Simulation summary

DFT-HSE06 predicts that alpha-Ga2O3(11-20) surface (5.0 Å film) has a valence band maximum below the vacuum level of 7.96 eV. HISS predicts that BaAgSi(100) surface [#71] (8.9 Å film) (remark: doubtful) has a mean density of states in a window of roughly ±0.2 eV centred on E_F of 0.529 states/eV per atom.